First-principles data

Formula	Space group	Case	Functional	Remark	Result
amorphous InGaZnO4 (cooled at 270 K/ps)	-	Ga atom (neighbours O at 1.84, 1.86, 2.01 and 2.13 Å; H at 1.65 Å; nearest metal Zn at 3.00 Å; 1.65 Å from the defect) at an O vacancy holding two H (charge +2; as one H on metal and a hydroxyl; the missing O was bonded to 2 In, 1 Ga and 1 Zn; nearest metals Ga at 1.7 Å, Zn at 2.2 Å, In at 2.3 Å, In at 2.3 Å and In at 3.7 Å)	HSE06 ΔSCF on r2SCAN geometries	not checked against measurements; a learned potential made the glass; without the cell's charged background, about 0.2 eV higher per unit of positive charge	ΔBE(Ga 2p) relative to the Ga mean in the defect-free film 0.58 eV
beta-gallium oxide	C2/m	C–Ge defect pair (C_O–Ge_Ga), charge +1, on the O site with 3 Ga at 1.84 to 1.94 Å and the Ga site with 4 O at 1.84 to 1.87 Å, atom: Ga with 5 O at 1.95 to 2.20 Å and 1 C at 2.00 Å, 2.0 Å from the defect	PBEsol ΔSCF on r2SCAN geometries	such values missed their lab check, which had only other elements	ΔEB(Ga 2p) relative to the same site in the perfect lattice -0.07 eV; Ga 2p XPS chemical shift vs. the mean of all gallium sites in the defect-free crystal -0.13 eV